First-principles data

With r2SCANh, we obtain for strontium azide [Fddd] a magnetic moment of 0.00 μB per atom.
With DFT-r2SCAN, we obtain for Ti2ZnAl3 [Cmmm] a formation energy of -0.43 eV per atom.
With DFT-r2SCAN, we obtain for Ga3Mn2 [P4/m] a bulk modulus of 90 GPa.
Calculations on a (010) slab of HgCu2SiTe3Se [Cm] with DFT-r2SCAN (remark: on (010), next to Cu) yield a barrier to splitting gaseous H2 in r2SCAN of 0.67 eV and a transition-state energy for splitting H2 in r2SCAN of 0.67 eV.